DFT results

VWP2 in P-3m1 | r2SCAN | spectral reflectance R(λ) at 450 nm: 48 % | spectral reflectance R(λ) at 550 nm: 53 % | spectral reflectance R(λ) at 633 nm: 53 % | spectral reflectance R(λ) at 650 nm: 55 %
AgMg2AlSe4 in I-42m | r2SCAN+SOC | spin splitting of the valence band: 19 meV | spin splitting of the conduction band: 0.00 meV